GaFe₅Ge₂ in I4/mmm
functional: r²SCAN
volume per atom: 12.9 Å³ per atom

Ba2Y2S5 in P21/m
functional: r²SCAN
formation enthalpy: -2.42 eV/atom